{"formula": "triclinic Nb3O5F4", "sg": "P1, #1", "xc": "r2SCAN+rVV10, from the Fermi surface", "direction-averaged plasma frequency [eV]": 2.68}
{"formula": "Na3CaNb4O12", "sg": "Pm", "xc": "r2SCAN+rVV10, from the Fermi surface", "direction-averaged plasma frequency [eV]": 2.78}
{"formula": "rhombohedral Rb6BaBi7O21", "sg": "R-3, #148", "xc": "r2SCAN, from the Fermi surface", "direction-averaged plasma frequency [eV]": 1.90}
{"formula": "cubic Fe5AlS8", "sg": "F-43m, #216", "xc": "r2SCAN, from the Fermi surface", "direction-averaged plasma frequency [eV]": 1.30}